optB88-vdW run on Hf3Ru6In2Ga [Immm] finished: DOS within ~0.4 eV of E_F = 0.913 states/eV per atom